freestanding (100)-oriented ZrO₂ thin film 3 cation layers thick, cut from the ferroelectric orthorhombic Pca2_1 phase, polar axis c, bare by r²SCAN+rVV10 (remark: not checked against measurements; it may have no barrier to the lower form; only metastable) -> E_surf (mean of both faces) 2.15 J/m^2, total energy relative to the bulk m-phase (P21/c) 1187.7 meV per cation, ΔE above the lowest-energy configuration found for the same film 270 meV per cation, size of the vacuum-level shift from one face to the other 0.23 eV
the reaction HCOOH* → CHOH* + O* on Mo(110) precovered with 2.9 (CH3)3CN per nm², 1.75 nm² cell by optB88-vdW//rev-vdW-DF2 (remark: the same calculation in rev-vdW-DF2 missed its lab check on clean surfaces' barriers) -> Ea from the adsorbed reactant 0.34 eV, reverse barrier height, Eb,rev, from products at infinite separation on the surface 1.78 eV
reaction CH₃C(O)CHCHCHCH* + O* → CH₂C(O)CHCHCHCH* + OH* on the Pt(111) surface by harmonic transition-state theory on rev-vdW-DF2 (remark: this method missed its lab check on barriers; the barrier may be too low, as DFT didn't follow the whole path) -> log10 of the forward rate coefficient in s⁻¹ per surface site at 200 °C, for unit coverages of the reactants 1.3, log10 of the forward rate coefficient in s⁻¹ per surface site at 300 °C, for unit coverages of the reactants 3.1, log10 of the forward rate coefficient in s⁻¹ per surface site at 400 °C, for unit coverages of the reactants 4.3, log10 of the backward rate constant in site⁻¹ s⁻¹ at 300 °C and unit coverages 3.3
zinc blende InP, N_P-Hᵢ associate, charge 0, spin 1/2, about C3v symmetry, nucleus: N with 1 H at 1.03 Å and 3 In at 2.23 Å, part of the defect, 3.35 Å from the atom with the most spin by HSE06 hybrid DFT -> principal component of A(¹⁴N) with the smallest absolute value 51.7 MHz, nitrogen-14 hyperfine interaction tensor eigenvalue with the middle absolute value 51.7 MHz, principal ¹⁴N hyperfine coupling constant of largest magnitude 61.7 MHz, core-polarization contribution to the ¹⁴N isotropic hyperfine coupling constant -1.85 MHz
amorphous In-Ga oxide (In:Ga = 2:1), O atom (neighbours Ga at 1.84 Å (which has 4 O), In at 2.12 Å (6 O), In at 2.15 Å (5 O); 3.04 Å from the defect) at interstitial H (charge -1; as H on metal; nearest metals In at 1.7 Å, In at 2.7 Å, In at 2.9 Å, In at 3.3 Å and In at 3.4 Å) by HSE06 on r²SCAN geometries (remark: such values missed their lab check; a learned potential made the glass; usually not the lowest form at this charge; includes a lasting rearrangement of the glass) -> ¹⁷O quadrupolar coupling constant C_Q 5.19 MHz, ηQ 0.41
a-As₂Se₃, reaction As-Se + HCl → As-Cl + H-Se of one molecule with one As-Se bond, lowest found in a search over such bonds by rev-vdW-DF2 on r²SCAN+rVV10 geometries (remark: barely checked against measurements; a learned potential made the glass; probably about 0.2 eV too low, to judge by coupled cluster on molecules; the attacked bond doesn't fully break) -> relative TS energy ΔETS (w.r.t. the gas-phase reactant and guest-free glass) 0.12 eV
P21/c monoclinic phase of HfO₂ with Ce dopants occupying 12.5% of cation sites, clamped to the polar phase's (001) plane at +2% biaxial strain, in its own lowest orientation, one quasi-random Hf28Ce4O64 cell by HSE06 on r²SCAN+rVV10 geometries (remark: not checked against measurements) -> ΔE vs. polar Pca21 film -72.8 meV per formula unit
β-Si₃N₄ in P6₃/m, hexagonal, V_Si-Hᵢ associate, net spin 0 μB at charge +1 and 1 μB at charge 0, in a metastable form at charge 0 by r2SCAN meta-GGA (remark: the same atoms are lower as another defect; the spin is unsure; such values missed their lab check) -> E_rel (q = +1, from the q = 0 geometry) 1.23 eV, S (q = +1, from the q = 0 geometry) 19, effective vibrational energy ħΩ of the charge +1 state along the +1/0 configuration coordinate 60 meV, E_rel (q = 0, from the q = +1 geometry) 1.23 eV, S (q = 0, from the q = +1 geometry) 18, effective vibrational energy ħΩ of the charge 0 state along the +1/0 configuration coordinate 64 meV
wurtzite AlN, C_N-Ge_Al associate, charge -1, spin 1/2, about Cs symmetry, nucleus: N with 3 Al at 1.86 to 1.87 Å and 1 Ge at 2.05 Å, 2.05 Å from the atom with the most spin by HSE06 hybrid DFT (remark: this charge is never the stable one) -> principal component of A(¹⁴N) with the smallest absolute value 58.9 MHz, nitrogen-14 hyperfine interaction tensor eigenvalue with the middle absolute value 59.2 MHz, principal ¹⁴N hyperfine coupling constant of largest magnitude 75.0 MHz, core-polarization contribution to the ¹⁴N isotropic hyperfine coupling constant -4.23 MHz
SiC in P63mc, Si on C's site at the C core of the basal 30° Shockley partial, 4H polytype, Burgers vector 1/3⟨1-100⟩, line along ⟨11-20⟩, glide plane (0001), core structure: glide set, with its core atoms paired along the line, one defect per 12.3 Å of line by HSE06 on r²SCAN geometries (remark: the same calculation in r2SCAN missed its lab check in Si) -> Eb to the dislocation (q = 0, Eb > 0 attractive) 2.25 eV, Eb to the dislocation (q = +1, Eb > 0 attractive) 2.82 eV
TaC in Fm3̄m, cubic, I at a vacancy trap on the C sublattice, I next to 6 Ta and 12 C by RPBE on rescaled r²SCAN geometries (remark: not checked against measurements; the small cell strains the interstitial, raising its energy; the small cell strains the trapped impurity, raising its energy) -> ZPE-uncorrected E_bind(I_i–vacancy) with attraction taken as positive 5.00 eV, Eb(I–vacancy) for interstitial I (positive = bound, incl. r²SCAN ZPE) 5.00 eV
AlI4 adsorbed on Al/Cu-terminated θ-CuAl2(101) by rev-vdW-DF2 -> q_ads (Bader) -0.60 e, work function change upon adsorption at one adsorbate per 1.41 nm² 0.34 eV, highest harmonic vibrational frequency of the adsorbate 377 cm⁻¹
amorphous InZnO_x (In/Zn = 1/2), 84 O atoms, defect-free, quenched sample 7 by r2SCAN meta-GGA (remark: not checked against measurements; a learned potential made the glass) -> one-sigma scatter of initial-state 1s BE shifts among O atoms 0.25 eV, minimum initial-state ΔBE(O 1s) referenced to the average BE -0.63 eV, most positive initial-state O 1s chemical shift from the average binding energy of these oxygen atoms 0.58 eV
the reaction CH3NH* → CH3N* + H* on Al-terminated NiAl(100) by RPBE//rev-vdW-DF2 -> Ea from the adsorbed reactant 1.23 eV
fcc Cu Σ13 (431)[1̄11] symmetric tilt grain boundary containing In, one solute atom per 0.98 nm² by DFT (PBEsol) (remark: only its sign in r2SCAN was checked against measurements) -> Rice-Wang ΔW_sep per solute, most favorable free-surface site on either side of the fracture (< 0 embrittling) -0.41 eV
gaseous Pt(C2Me2)(CO)2, name: (2-butyne)dicarbonylplatinum by PBE0-D3(BJ)//ωB97X-D3(BJ) (remark: not checked against measurements; more diffuse functions might bind the anion more; the ion is at best metastable) -> adiabatic EA 0.17 eV, anion VDE 0.23 eV
reaction Rh(cod)(Cp)* → Rh(cod)* + (Cp)* on Rh(211), cod: 1,5-cyclooctadiene by rev-vdW-DF2 (remark: this method missed its lab check; an adsorbate's ring lies on the surface, and has nearly left its metal) -> Ea from the adsorbed reactant 0.24 eV
IrSi in Pnma, Ar migration by the interstitial mechanism, on the way Ar takes a site of Si and pushes that atom out, in the slowest direction, along [001] by r²SCAN + harmonic transition-state theory (remark: not checked against measurements; the small cell strains the interstitial, raising its energy; the small cell strains the saddle, raising its energy; one saddle of the network is mostly a move of host atoms, with an assumed prefactor; a lower path may have been missed; most of the impurity would be trapped at vacancies, so a measured diffusivity would be lower) -> log10 of the diffusion coefficient in m²/s at 100 °C -50.5, log10 of the diffusion coefficient in m²/s at 400 °C -30.7, log10 of the diffusion coefficient in m²/s at 800 °C -21.5, diffusion activation energy Q (from the slope of the Arrhenius plot at 400 °C) 3.29 eV, log10 D0 (D0 in m²/s, T = 400 °C) -6.1
bare Si(111), with adatoms and rest atoms (2×2), C atom (in C2H6Al; bonded to 3 H and Al; one of 2 alike) of reacted AlMe3 (split into C2H6Al (on Si) and CH3 (on Si)), coverage 0.65 per nm² by r²SCAN ΔSCF on r²SCAN+rVV10 geometries (remark: not checked against measurements; the real surface's full reconstruction is left out; other products may be lower) -> C 1s binding energy shift relative to C bonded to 3 H and Al in gas-phase trimethylaluminum -1.91 eV, initial-state contribution to the C 1s core-level shift relative to C bonded to 3 H and Al in gas-phase AlMe3 -0.01 eV, ΔEFS for C 1s relative to C bonded to 3 H and Al in gaseous AlMe3 -1.90 eV
amorphous GaZnO_x (Ga/Zn = 1/2), O atom (neighbours Ga at 1.86 Å (which has 4 O), Zn at 2.01 Å (4 O), Zn at 2.01 Å (4 O), Zn at 2.18 Å (4 O); 2.73 Å from the defect) at an O vacancy (charge +2; the missing O was bonded to 4 Zn; nearest metals Zn at 2.1 Å, Zn at 2.4 Å, Zn at 2.5 Å, Zn at 2.9 Å and Ga at 3.0 Å) by LAK with a full core hole on r²SCAN geometries (remark: such values missed their lab check; a learned potential made the glass; includes a lasting rearrangement of the glass) -> O K-edge absorption onset shift relative to the same atom without the defect -0.60 eV, shift in the center of gravity of the O K-edge absorption relative to the same atom without the defect -0.07 eV
the reaction Ir(CH2CHCH2)3* → Ir(CH2CHCH2)2(CH2CHCH)* + H* on Ir(111) precovered with 5.0 O per nm², 1.61 nm² cell by rev-vdW-DF2 (remark: this method missed its lab check on clean surfaces' barriers; the barrier may be far too high, as the top wasn't joined to the reactant; the barrier may be too low, as DFT didn't follow the whole path; no saddle, as the path falls straight to the products) -> barrier along the proposed path, relative to the adsorbed reactant 0.32 eV
bixbyite In₂O₃, Au_In center, S6-symmetric In site, neutral, 1e20 defects/cm³ by HSE06 (partly with r²SCAN force constants) + T-matrix and Boltzmann transport (remark: the same calculation in r2SCAN missed its lab check) -> LTC at room temperature with the defect modelled solely by its mass difference ΔM 11.8 W/m-K, lattice thermal conductivity at room temperature with defect scattering from force-constant changes only 12.0 W/m-K
amorphous InGaZnO4 (cooled at 270 K/ps), O atom (bonded to 1 In and 2 Zn; 3.77 Å from the defect) at two interstitial H from a split H2 (charge 0; as one H on metal and a hydroxyl; the metals nearest to either H are Zn at 1.7 Å, In at 2.1 Å, Zn at 2.5 Å, Zn at 2.5 Å and In at 2.7 Å) by r2SCAN meta-GGA (remark: not checked against measurements; a learned potential made the glass; with the core hole its sign may differ) -> O 1s XPS binding energy shift (initial-state approximation) referenced to the mean of all O sites in the defect-free film -0.04 eV, initial-state O 1s core-level shift (CLS) from the same atom's binding energy in the pristine structure 0.13 eV
amorphous In-Ga-Zn oxide (In:Ga:Zn = 10:1:1), O atom (bonded to 3 In and 1 Zn; 3.37 Å from the defect) at an O vacancy holding one H (charge +1; as H on metal; the missing O was bonded to 4 In; nearest metals In at 2.0 Å, In at 2.5 Å, In at 2.6 Å, In at 3.4 Å and In at 4.2 Å) by LAK on r²SCAN geometries (remark: such values missed their lab check; a learned potential made the glass) -> ¹⁷O quadrupolar coupling constant C_Q 4.59 MHz
NaCl in Fm-3m, in tension along [100], other stresses relaxed by r2SCAN meta-GGA (remark: not checked against measurements; in r2SCAN an instability sets in before the peak) -> ε_eng at peak tensile stress 16.2 %
MoF₆/hydroxylated m-HfO₂(001), bridging OH density 7.6 nm⁻², coverage 0.95 per nm², reacted: split into MoOF5 (with O from the surface, on Hf) and F (on Hf), 1 Mo-F bond opened by RPBE-D3//r²SCAN+rVV10 (remark: not checked against measurements; other products may be lower) -> reactive adsorption energy from the gas (negative if exothermic) -2.54 eV
HfZrO₄ in P1̄, triclinic, Ptᵢ center, an ordered alloy, in the growth that favours it most, with chemical potentials relative to the elements of 0 eV for Pt by r²SCAN with HSE06 band edges (remark: a lower state may be missing; an unsure finite-size correction; not checked against measurements) -> formation energy (charge +4, Fermi level at VBM) -3.13 eV, formation energy (charge +3, Fermi level at VBM) -2.15 eV
Co₂Si in Pnma, orthorhombic, random vacancies on the Si sublattice, 3.1 per 100 lattice sites, or 9% of the Si sites, begun with parallel moments, atoms at rest, averaged over directions by r²SCAN + Kubo-Greenwood on PBEsol geometries (remark: may be somewhat high, as the method gives the perfect crystal a resistivity too; unreliable and perhaps mostly an artifact, as the method gives even the perfect crystal a sizable resistivity; the host has few or slow carriers, so it may be off severalfold; any ferromagnetism of this host is weak, and may not be real; this functional tends to overestimate metals' moments) -> spin-up residual resistivity (spin parallel to the initial moments) 99 μΩ-cm, spin-resolved residual resistivity for spin opposite to the starting magnetization 370 μΩ-cm
rutile GeO₂, Ba_Ge center by r2SCAN meta-GGA -> QTAIM charge of the Ba atom with the defect in the 0 charge state 1.84 e, QTAIM charge of the Ba atom with the defect in the -1 charge state 1.64 e, QTAIM charge of the Ba atom with the defect in the -2 charge state 1.51 e
polar orthorhombic HfO₂ (space group 29) with cation-site Lu at 6.25% and compensating O vacancies on 1.56% of the O sublattice, (001) film at -2% biaxial strain, one quasi-random Hf30Lu2O63 cell, single domain, axis 1 the long one and 3 along the polarization as counted from fluorite by r2SCAN meta-GGA (remark: not checked against measurements) -> C11 446 GPa, C22 413 GPa, C33 433 GPa, C23 152 GPa, C13 140 GPa, C12 196 GPa
*CH₃C(CH₂)(CH₃)NH₂ → *CH₃C(CH)(CH₃)NH₂ + *H over Co(0001) by harmonic transition-state theory on optB88-vdW//rev-vdW-DF2 (remark: the same calculation in rev-vdW-DF2 missed its lab check on barriers) -> log₁₀ of the forward rate constant kf (s⁻¹) at 200 °C 9.4, log₁₀ of the forward rate constant kf (s⁻¹) at 300 °C 10.1, log₁₀ of the forward rate constant kf (s⁻¹) at 400 °C 10.6, log10 of the backward rate constant in site⁻¹ s⁻¹ at 300 °C and unit coverages 7.4
t-Hf₀.₅Zr₀.₅O₂:Lu (P42/nmc) with 6.25% Lu on the cation sublattice and 1.56% charge-compensating V_O on the O sublattice, clamped to the polar phase's (001) plane at +2% biaxial strain, in its own lowest orientation, one quasi-random Hf15Zr15Lu2O63 cell by HSE06 on r²SCAN+rVV10 geometries (remark: the same calculation in r2SCAN+rVV10 missed its lab check; the tetragonal cell is distorted, and is tetragonal only on average) -> ΔE vs. polar Pca21 film -40.5 meV per formula unit